Sr3PtGa3Ge2(10-10) surface [P-62m], thickness t = 18.6 Å
functional: DFT-PBEsol
E_surf: 0.84 J m-2

Sc2Ti2CBi2, (001)-oriented film, ca. 15 Å thick, in the ordered crystal's own setting
functional: MS-PBEl
density of states within about 0.2 eV of the Fermi energy: 0.674 states/eV per atom

V3SiC(110) surface [Cmcm], thickness t = 8.6 Å
functional: DFT-HSE06
workfunction: 3.50 eV

SrCO3 [P21/m], (010) surface, 5.1 Å film
functional: DFT-HSE06
E_surf: 0.66 J m-2

Cs2VOF5 [I4mm], (100) surface, 12.4 Å film
functional: AM05
ionization potential (IP): 7.22 eV

Ta8B15P [P-6m2]
functional: DFT-r2SCAN
density of states within about 0.4 eV of the Fermi energy: 0.329 states/eV per atom

HfNb5C4 [C2/m]
functional: SevenNet-0 (machine-learned potential)
bulk modulus B0: 232 GPa

antimony selenide (Sb2Se3) [P2_1/m], (010) surface, thickness t = 4.0 Å
functional: DFT-r2SCAN
E_surf: 0.10 J m-2

Ti3InAl2(110) surface [P4/mmm], thickness t = 8.1 Å
functional: r2SCAN+SOC
E_surf: 1.65 J m-2

NbCo2Al3 [P4/mmm], neutral point defect V_{Co}, 24-atom cell, chemical potentials of the pure elements
functional: DFT (LDA)
remark: doubtful: it includes the strain energy of another functional's geometry
formation energy: 1.46 eV

YSc4InN6 [P3m1], neutral point defect In_{Sc} (site 4 of 4), calculated in a cell of 36 atoms
functional: HISS+SOC
computed largest energy gap near the Fermi level: 2.266 eV
computed HOMO-LUMO energy gap ΔEHL: 2.266 eV

CrCdO6I [P312]
functional: DFT-HSE06
remark: not the ground state
cell volume per atom: 12.2 Å^3/atom

Ta2WAl [P4/mmm]
functional: r2SCAN+SOC
formation enthalpy: -0.16 eV per atom

Sc2HfP2(100) surface [P4/mbm], thickness t = 13.8 Å
functional: DFT-HSE06
computed band gap: 0.00 eV

Ta6CrRu(100) surface [I4/mmm], thickness t = 11.2 Å
functional: vdW-DF-cx
density of states within about 0.2 eV of the Fermi energy: 0.956 states/eV per atom

V6RhSi [Pm-3], point defect As_{Si}, 1 out of 4
functional: MS0
remark: doubtful: it includes the strain energy of another functional's geometry
energy of substitution: -0.14 eV

MgAgF4 [P2_1/c]
functional: HSE12
density of states within about 0.4 eV of the Fermi energy: 0.192 states/eV per atom

strontium pyroantimonate weberite, point defect N_{O} (site 2 of 3), 1 out of 28
functional: SOGGA11
net μ_spin per cell: 1 μ_B
largest atomic spin magnetic moment: 0.573 μ_B

Nb8Ta3AlMo4 [Pm-3m]
functional: DFT-r2SCAN
remark: doubtful
E_mix (ref. Nb2AlMo and Nb2TaMo, both Fm-3m): -21.70 meV/atom

BaMg2AgIn [I4mm], point defect Zn_{Ag}, doped with 20% zinc
functional: DFT-r2SCAN
unit-cell edge length a: 4.859 Å
length of lattice vector c: 12.01 Å
mean dopant-site bond length (CN = 5): 2.828 Å
per-atom volume change ΔV/V0: -0.169 %

Ru3CoAl4(100) surface [I4/mmm], thickness t = 8.3 Å
functional: DFT-r2SCAN
workfunction: 4.76 eV

YIrGa [Pnma], point defect Sc_{Y}, 1 out of 8
functional: DFT-HSE06
density of states within about 0.4 eV of the Fermi energy: 0.456 states/eV per atom

BaPdGa [P6_3/mmc], neutral point defect V_{Ba}, calculated in a cell of 24 atoms
functional: optB88-vdW
density of states within about 0.4 eV of the Fermi energy: 0.750 states/eV per atom

AgC2N2H4S [P-1], neutral point defect V_{H} (site 1 of 4), calculated in a cell of 60 atoms
functional: DFT (LDA)
net μ_spin per cell: 1 μ_B
largest atomic spin magnetic moment: 0.381 μ_B

Ti2Ta2Zn [Fmmm], (010) surface, 8.7 Å film
functional: DFT-HSE06
workfunction: 4.47 eV

Zr3CoGe2(001) surface [Pnma], thickness t = 15.6 Å
functional: DFT-r2SCAN
workfunction: 4.05 eV

KNa2Sb(110) surface [Fm-3m], thickness t = 5.4 Å
functional: DFT-PBEsol
electron affinity χ: 2.25 eV
experiment: KNa2Sb (cubic, Fm-3m): electron affinity = 1 eV (p-type photocathode)

MgHfN2 [I41/amd]
functional: DFT-HSE06
unit-cell edge length a: 4.397 Å
length of lattice vector c: 9.122 Å

Sr2Pt3Zn6, (10-10)-oriented film, ca. 13 Å thick, in the ordered crystal's own setting, outermost Pt sites occupied by Au
functional: r2SCAN-L
workfunction: 3.41 eV

BaIr2BAs(100) surface [I4mm], thickness t = 7.9 Å
functional: PET-OMAD-S (machine-learned potential)
E_surf: 1.29 J m-2

Y6AsSb5 [C2/m]
functional: DFT (LDA)
computed band gap: 0.00 eV

PtSi4P4 [P1]
functional: DFT-r2SCAN
formation enthalpy: -0.29 eV per atom